Computed values

According to HSE06, a vanadium-on-Bi substitution in bismuthinite (Bi2S3) in Pnma, No. 62 (Wyckoff position 4c at (0.01, 0.25, 0.17)) has a (3+/2+) triple donor level above the valence band of 0.29 eV, a (3+/2+) triple donor level below the conduction band of 1.69 eV, a (2+/+) double donor level above the valence band of 0.48 eV, a (2+/+) double donor level below the conduction band of 1.51 eV, a (+/0) donor level above the valence band of 0.77 eV and a (+/0) donor level below the conduction band of 1.22 eV.

At the HSE06 level, the point defect N_F in orthorhombic Ba2BN2F in Pnma, No. 62 shows a (0/−) acceptor level above the valence band of 1.12 eV, a (0/−) acceptor level below the conduction band of 2.57 eV, a (−/2−) double acceptor level above the valence band of 2.25 eV and a (−/2−) double acceptor level below the conduction band of 1.44 eV.

At the HSE06 level, the point defect Vac_O in beta-BaHfP2O8 (remark: further charges may be stable; The perfect crystal gains by a distortion that a defect or a carrier set off in another calculation, so it is probably unstable at 0 K, and these numbers are for the undistorted form; From another starting structure this defect rearranged the whole cell, so a lower form exists, its energies are upper limits, and its levels may be wrong) shows a (2+/+) double donor level above the valence band of 2.21 eV, a (2+/+) double donor level below the conduction band of 4.05 eV, a (+/0) donor level above the valence band of 2.73 eV and a (+/0) donor level below the conduction band of 3.53 eV.

At the HSE06 level, the point defect Ti_Al in trigonal Al3DyCl12 in P3112, No. 151 (Wyckoff position 6c at (0.03, 0.44, 0.27)) (remark: 4f levels left out) shows a (+/0) donor level above the valence band of 2.13 eV, a (+/0) donor level below the conduction band of 3.58 eV, a (0/−) acceptor level above the valence band of 5.43 eV and a (0/−) acceptor level below the conduction band of 0.27 eV.